DFT results

formula	space group	theory	remark	highest-frequency Γ mode without LO–TO splitting [1/cm]
hexagonal Ti$_4$AlC$_2$S	No. 187	HSE	without LO-TO splitting	652